Simulation summary

formula; space group; functional; result
LaNiPdGa₂; P4/nmm, tetragonal; r²SCAN; "average QTAIM charge of La 1.57 e; average QTAIM charge of Ni -0.54 e; average QTAIM charge of Pd -1.09 e; average QTAIM charge of Ga 0.03 e"
Ta5NbW4; P4/mmm; r²SCAN; "average QTAIM charge of Ta 0.55 e; average QTAIM charge of Nb 0.12 e; average QTAIM charge of W -0.72 e"
C₁₅H₁₃BrN₂; P1̄, triclinic; r²SCAN+rVV10; "average QTAIM charge of C 0.13 e; average QTAIM charge of H 0.06 e; average QTAIM charge of N -1.28 e; average QTAIM charge of Br -0.10 e"
CuAu₂Zn₆; C2/m, monoclinic; r²SCAN; "average QTAIM charge of Cu 0.09 e; average QTAIM charge of Au -0.89 e; average QTAIM charge of Zn 0.28 e"
Sr₂ScPd₄Ge₃; P4̄m2, tetragonal; r²SCAN; "average QTAIM charge of Sr 1.38 e; average QTAIM charge of Sc 1.51 e; average QTAIM charge of Pd -0.87 e; average QTAIM charge of Ge -0.27 e"
Ti2IrCu; Fm-3m; r²SCAN; "average QTAIM charge of Ti 1.46 e; average QTAIM charge of Ir -2.32 e; average QTAIM charge of Cu -0.60 e"
V₂RuSi; Ama2, orthorhombic; r²SCAN; "average QTAIM charge of V 0.83 e; average QTAIM charge of Ru -0.98 e; average QTAIM charge of Si -0.67 e"
MoSi; P2₁3, cubic; r²SCAN; "average QTAIM charge of Mo 0.29 e; average QTAIM charge of Si -0.29 e"
Pt₂B; Pnma, orthorhombic; r²SCAN; "average QTAIM charge of Pt -0.34 e; average QTAIM charge of B 0.68 e"
CsAcMnTe₃; P2₁/m, monoclinic; r²SCAN+rVV10; "average QTAIM charge of Cs 0.79 e; average QTAIM charge of Mn 0.90 e; average QTAIM charge of Ac 1.91 e; average QTAIM charge of Te -1.20 e"
Zr₅Ga₂Si₂; Cmce, orthorhombic; r²SCAN; "average QTAIM charge of Zr 1.28 e; average QTAIM charge of Ga -1.48 e; average QTAIM charge of Si -1.71 e"
Zr₃Mn₂Ga; P4/mmm, tetragonal; r²SCAN; "average QTAIM charge of Zr 0.83 e; average QTAIM charge of Mn -0.69 e; average QTAIM charge of Ga -1.12 e"